Formula & Case & Method & Remark & Length of the new O-Al bond in the product [Å] \\
\hline
glassy AlF$_3$ & ligand transfer F* + Sn(acac)2 → acac* + SnF(acac), which hands acac to a top Al atom (originally bonded to 5 F), 1.39 nm² supercell & r2SCAN+rVV10 & one site of one small amorphous model & 1.77 \\